{"compound": "Ti on Hf's site near the interface of amorphous HfO2 on amorphous SiO2", "system": "0.4 Å into the amorphous HfO2 from interface 2, at a site bonded to 7 O", "method": "hybrid DFT (HSE06)", "remark": "one site in one model; the glass itself may hold the carrier; includes a wider rearrangement of the stack; not converged with the cell's size; this method missed its lab check; includes rebonding", "charge transition level above the a-HfO₂ VBM for -3 → -4, at the fixed geometry of the initial charge state [eV]": 6.13, "E(q = -4, geometry of q = -3) − E(q = -4, relaxed geometry) [eV]": 0.93, "charge transition level above the a-HfO₂ VBM for -4 → -3, at the fixed geometry of the initial charge state [eV]": 4.12, "E(q = -3, geometry of q = -4) − E(q = -3, relaxed geometry) [eV]": 1.09, "ΔQ = (Σ mi ΔR_i²)^½ between charge states -3 and -4 [amu^½ Å]": 3.1}